DFT results

cubic BaFeO3 in Pm-3m
functional: r²SCAN
gain of a spin spiral over the lowest collinear order: 0.0 meV per magnetic atom
twist of the spin spiral: 0 ° per nm
angle from collinear of the spiral's nearest spins that turn: 0.00 °